DFT results

r²SCAN+SOC run on AgGaTe2 [R3m], (11-20) surface, 6.7 Å film finished: ionization potential = 5.20 eV
DFT-HSE06 run on Tl2MgSiSe4 (100) surface [I-42m], 11.9-Å-thick slab finished: ionization potential = 6.26 eV
MS1 run on In2Ga2AlN5 [C2], (100) surface, 7.4 Å film finished: ionization potential = 4.24 eV
HISS run on SnVHf2S8 [P2/m], 2D sheet, 1 layer thick finished: ionization potential = 7.29 eV
HISS run on CuAgCs2O4 (010) surface [Amm2], 5.2-Å-thick slab finished: ionization potential = 4.86 eV
HISS run on YHBrI, 2D sheet (remark: doubtful) finished: ionization potential = 7.09 eV
DFT (LDA) run on ZnLi2Si (0001) surface [P63/mmc], 4.1-Å-thick slab finished: ionization potential = 1.76 eV
DFT-PBEsol run on RbBiF6 (rubidium hexafluorobismuthate) [R-3], (11-20)-oriented surface, 7.8-Å-thick slab finished: ionization potential = 9.79 eV
r²SCAN+SOC run on HgCd2SSe2 (11-20) surface [P3m1], 4.3-Å-thick slab finished: ionization potential = 5.87 eV
N12 run on Ac2SiBr2 [P-3m1], 2D sheet, 2 ML finished: ionization potential = 4.51 eV
optB88-vdW run on At2Br, 2D sheet finished: ionization potential = 6.12 eV
HSE12s run on PbPdF6 (11-20) surface [R-3m], 7.3-Å-thick slab finished: ionization potential = 10.58 eV
HISS+SOC run on AuK5P2 (11-20) surface [R-3m], 8.3-Å-thick slab finished: ionization potential = 2.62 eV
vdW-DF3-opt1 run on BiSeBr, sheet (remark: doubtful) finished: ionization potential = 6.42 eV
PBEsol+D3(BJ) run on AlAsSiS, sheet (remark: doubtful) finished: ionization potential = 5.76 eV
DFT-HSE06 run on KAuI4 [P21/c], (001) surface, 6.8 Å film finished: ionization potential = 6.20 eV